Simulation summary

At the r²SCAN level, Cu3HgZn2GaSiTe8 (P-4) (temperature: 300) shows a c-axis lattice thermal conductivity at room temperature from the Boltzmann transport equation with r2SCAN of 2.63 W/m·K. According to r²SCAN, LaTiS₃ (Pnma) has a ΔE_f of -2.06 eV atom⁻¹. According to r²SCAN, a (10-11)-oriented surface of Ta₅Ir₃O (P6₃/mcm) has a workfunction of 4.37 eV. According to r²SCAN, Li4AgAuSb2 (P-4m2) has a volume of 17.9 Å³ per atom.